At the r2SCAN level, Zn8TeSe7 (space group F-43m) shows an average Zn Bader charge of 0.80 e, an average Te Bader charge of -0.60 e and an average Se Bader charge of -0.83 e.

At the r2SCAN+rVV10 level, Al2(SeO3)3·6H2O (space group #190) shows an average Al Bader charge of 2.61 e, an average H Bader charge of 0.66 e, an average Se Bader charge of 2.11 e and an average O Bader charge of -1.30 e.

According to r2SCAN+rVV10, Y6GeSi2Te3 (space group #12) has an average Y Bader charge of 1.73 e, an average Ge Bader charge of -2.06 e, an average Si Bader charge of -2.09 e and an average Te Bader charge of -1.38 e.

According to r2SCAN, Hf6ZnIn5 (space group #65) has an average Hf Bader charge of 0.81 e, an average Zn Bader charge of -0.72 e and an average In Bader charge of -0.83 e.